Simulation summary

Crystal	Space group	Functional	Modulus of elasticity in shear [GPa]	Young's modulus E [GPa]
Zr3GeB4	P-6m2	GGA-PBE	141.3	338